DFT results

r2SCAN+rVV10//rev-vdW-DF2 predicts that SiH2I2(ads) on hex. MoSi2(10-11) (Si-term.) (remark: the same calculation in rev-vdW-DF2 missed its lab check) has an adsorbate binding energy (negative = attractive) of -0.63 eV and a formation energy E_f with respect to gaseous HI, SiH4 and H2 of -2.04 eV. HSE06-D3//r2SCAN+rVV10 gives SiH2I2 adsorbed on dehydrated a-SiO2 with strained, exposed Si sites and a free OH density of 1.4 nm⁻² (molecular adsorption, coverage 0.69 nm⁻²) (remark: the same calculation in r2SCAN+rVV10 missed its lab check; one small patch, and a learned potential made the glass; the surface is metastable, as it has a lower form; at best metastable, as a reacted form is lower in r2SCAN+rVV10) an electronic adsorption energy ΔE_ads, exothermic negative of -0.92 eV.